| formula | case | functional | remark | segregation energy from the same defect in bulk WSi2 (negative if bound) [eV] |
|---|---|---|---|---|
| diffusion of the Si self-interstitial along the coincidence interface of tetragonal WSi2(110) with Ti-terminated TiN(111) | domain-matched at 4:9 surface unit cells, 0.2° twist, TiN carrying strains of 1.2% and 0.4% | RPBE | the same calculation in r2SCAN missed its lab check; an idealized interface | -2.48 |
| diffusion of the pair of substitutional Cl and a vacancy on Si sites along the (112)[1-10] symmetric tilt grain boundary in C11b WSi2 | - | DFT (PBEsol) | not checked against measurements | -2.34 |